crystal  system  theory  remark  result
an adlayer of NH on Al/Co-terminated CoAl(110)  0.91 nm² cell  r²SCAN+rVV10//rev-vdW-DF2  not checked against measurements; the energy of spin polarization is rev-vdW-DF2's; the slab's lower magnetic state isn't used  mean formation energy per adsorbate (8.8 per nm², against NH3(g) and H2(g)) -0.55 eV
CoSi2  A step (close-packed, with a square microfacet) on the (111) surface, fluorite structure, unreconstructed, terrace ending in a whole Si-Co-Si layer, one layer high, from the vicinal (335) surface with terraces 11.9 Å wide, third lowest-energy edge termination in PBEsol at midway chemical potentials, whose least coordinated atom is Co with 4 neighbours, with 1 fewer Si atom per period than the crystal and its terraces would have, for the Co atom with 4 neighbours within 2.76 Å  PBEsol  -  outward displacement from the bulk site (normal to the vicinal surface) -0.18 Å; mean change in its bond lengths from the bulk -2.8 %; centre of its occupied d states (relative to the Fermi level) -1.56 eV
Cr impurity at the Σ7 (21-30)[0001] symmetric tilt grain boundary in hexagonal close-packed Ru  one solute atom per 0.61 nm²  r2SCAN  only its sign was checked against measurements; the host has moments that may be an artifact  Rice-Wang change in the work of separation per solute atom (negative if embrittling) (solute at its most stable site on either fracture surface) -0.18 eV; change in the work of separation per area (solute at its most stable site on either fracture surface) -0.05 J/m²
gas-phase abstraction Sc(MeCp)3 + H → Sc(cyclo[C(CH2)CHCHCHCH])(MeCp)2 + H2  -  transition-state theory with Eckart tunneling on ωB97M-V//ωB97X-D3(BJ)  not checked against measurements  log10 of the rate constant in cm³ molecule⁻¹ s⁻¹ (100 °C, high-pressure limit) -14.7; log10 of the rate constant in cm³ molecule⁻¹ s⁻¹ (200 °C, high-pressure limit) -13.9; log10 of the rate constant in cm³ molecule⁻¹ s⁻¹ (300 °C, high-pressure limit) -13.4; log10 of the rate constant in cm³ molecule⁻¹ s⁻¹ (400 °C, high-pressure limit) -13.0